First-principles data

* SnCa$_{2}$SrN (P4/mmm, No. 123): r2SCAN+rVV10 magnetic moment 0.0 μB per atom
* V$_{2}$NaSe$_{3}$S (Pm, No. 6): r²SCAN magnetic moment 0.4 μB per atom
* SrCu$_{4}$TiO$_{17}$P$_{4}$ (P42$_{1}$2, No. 90): r²SCAN magnetic moment 0.0 μB per atom
* PuCa$_{2}$N$_{2}$ (R-3m, No. 166): r2SCAN+rVV10 magnetic moment 0.0 μB per atom
* Ru$_{3}$GdB$_{2}$ (P6/mmm, No. 191): r²SCAN magnetic moment 1.1 μB per atom
* AgCo$_{4}$Hf (F-43m, No. 216): r²SCAN magnetic moment 1.0 μB per atom
* AuCa$_{3}$Sb$_{2}$ (Pnma, No. 62): r2SCAN+rVV10 magnetic moment 0.1 μB per atom
* MnAl2Se3S (P1): r²SCAN magnetic moment 0.0 μB per atom